Y₂MgRu [#62]; DFT (r2SCAN); reflectivity (450 nm) 59 %; reflectivity (550 nm) 55 %; reflectivity (633 nm) 56 %; reflectivity (650 nm) 56 %
ZrWMo₁₄ [#65]; DFT (r2SCAN); ρλ along the worst axis 9.06 ×10⁻¹⁶ Ω m²